formula  space group  method  remark  energy of mixing from MoNi3Al2 and MoCo3Al2 in the P4/mmm structure [meV/atom]
Mo2Co5NiAl4  I4/mmm  LDA  doubtful: it includes the strain energy of another functional's geometry  3.110